O vacancy with 2 added H atoms near the amorphous Al₂O₃/bixbyite In₂O₃(001) interface, in the amorphous Al₂O₃, 5.2 Å away from interface 1 by DFT-HSE06 (remark: one site in one model; shallow levels aren't counted; the passivant doesn't stay bonded at the defect; includes a wider rearrangement of the stack) => stable defect charge at EF = 0, with EF measured from the VBM of bixbyite In₂O₃ 4 e, energetically favoured charge state with the Fermi level at the CB edge of bixbyite-phase In₂O₃ 2 e